DFT results

GGA-PBEsol run on CoNi2Ag3 in Cm, No. 8, lattice fixed to that of CoNi2Cu3 finished: density of states within about 0.2 eV of the Fermi level = 1.302 states/eV per atom, spin polarisation near the Fermi level = -72.62 %, largest spin moment on one atom = 1.389 μB
MS2 run on PbSiCSn in P3m1, No. 156, lattice fixed to that of GeSiCSn finished: density of states within about 0.2 eV of the Fermi level = 0.306 states/eV per atom, mean Fermi velocity = 4.191 10⁵ m/s
GGA-PBE run on Ni3Cd3AlAs in Pmm2, at 7.5 GPa finished: density of states within about 0.2 eV of the Fermi level = 0.348 states/eV per atom
GGA-PBE run on Ti2Mo3Ni in Cm, No. 8, pressure: 1.5 GPa finished: density of states within about 0.2 eV of the Fermi level = 1.145 states/eV per atom
GGA-PBEsol run on ordered Ta1.5Nb1.5Si2 in Amm2, No. 38, ε_biax = +1.6% in the (001) plane, all other strains zero finished: density of states within about 0.2 eV of the Fermi level = 0.649 states/eV per atom
r2SCAN meta-GGA run on hexagonal Ni2In in P63/mmc, No. 194 (remark: doubtful) finished: density of states within about 0.2 eV of the Fermi level = 0.616 states/eV per atom
GGA-PBEsol run on BaSrNb2O6 in P4/mmm, +4.5% shear strain between [110] and [001] finished: density of states within about 0.2 eV of the Fermi level = 0.249 states/eV per atom, energy relative to the unstrained cell = 6.061 meV/atom, shear stress = 3.241 GPa
GGA-PBE run on W4Mo3 in C2/m, No. 12, +1.5% axial strain in the [001] direction finished: density of states within about 0.2 eV of the Fermi level = 0.530 states/eV per atom
GGA-PBE run on Mo4Te3 in R-3m, No. 166, (0001) plane strained biaxially by +0.8% finished: density of states within about 0.2 eV of the Fermi level = 0.745 states/eV per atom, energy relative to the unstrained cell = 1.256 meV/atom, mean in-plane stress, positive in tension = 1.577 GPa
GGA-PBE run on NiCoO2 in R-3m, No. 166, lattice fixed to that of PtCoO2 (remark: doubtful) finished: density of states within about 0.2 eV of the Fermi level = 0.789 states/eV per atom, spin polarisation near the Fermi level = -30.19 %
LDA (VWN) run on Fe2CoNi in P2/m, No. 10, +2% axial strain in the [010] direction finished: density of states within about 0.2 eV of the Fermi level = 1.057 states/eV per atom, mean Fermi velocity = 2.552 10⁵ m/s, spin polarisation near the Fermi level = -55.42 %, largest spin moment on one atom = 2.462 μB
r2SCAN meta-GGA run on AuTlSe2 in I-4m2, No. 119 finished: density of states within about 0.2 eV of the Fermi level = 0.732 states/eV per atom, mean Fermi velocity = 3.959 10⁵ m/s
DFT-LDA run on Nb2MnSi6 in C222, No. 21 finished: density of states within about 0.2 eV of the Fermi level = 0.372 states/eV per atom, spin polarisation near the Fermi level = -24.86 %, largest spin moment on one atom = 0.688 μB
GGA-PBEsol run on face-centered cubic Cu finished: density of states within about 0.2 eV of the Fermi level = 0.299 states/eV per atom, mean Fermi velocity = 10.93 10⁵ m/s
GGA-PBE run on AgGaSeTe in P4/mmm, No. 123 finished: density of states within about 0.2 eV of the Fermi level = 0.439 states/eV per atom, mean Fermi velocity = 7.941 10⁵ m/s
DFT-LDA run on CSi7 in P3m1, No. 156, pressure: 6 GPa finished: density of states within about 0.2 eV of the Fermi level = 0.110 states/eV per atom
GGA-PBE run on LaPdIn in P-62m, No. 189 finished: density of states within about 0.2 eV of the Fermi level = 0.779 states/eV per atom
GGA-PBE run on PbTiN2 in R-3m finished: density of states within about 0.2 eV of the Fermi level = 0.157 states/eV per atom, mean Fermi velocity = 2.950 10⁵ m/s
DFT-LDA run on ZnGeN2 in Ima2, No. 46 finished: density of states within about 0.2 eV of the Fermi level = 0.025 states/eV per atom
r2SCAN meta-GGA run on HfZr3CN3 in Amm2, -1.2% uniaxial strain along [001] finished: density of states within about 0.2 eV of the Fermi level = 0.255 states/eV per atom, energy relative to the unstrained cell = 2.889 meV/atom, uniaxial stress, positive in tension = -6.643 GPa
GGA-PBE run on CoRu in Pm-3m, No. 221 finished: density of states within about 0.2 eV of the Fermi level = 1.745 states/eV per atom, mean Fermi velocity = 3.168 10⁵ m/s, spin polarisation near the Fermi level = -43.93 %, largest spin moment on one atom = 1.421 μB
GGA-PBE run on HfSnNO in R3m finished: density of states within about 0.2 eV of the Fermi level = 0.125 states/eV per atom
GGA-PBEsol run on Sn2GeC5 in Pmm2, No. 25 finished: density of states within about 0.2 eV of the Fermi level = 0.232 states/eV per atom
DFT-LDA run on MnFe2Ni5 in C222, No. 21, ε_biax = +3% in the (001) plane, all other strains zero finished: density of states within about 0.2 eV of the Fermi level = 0.996 states/eV per atom, spin polarisation near the Fermi level = -43.38 %, largest spin moment on one atom = 2.915 μB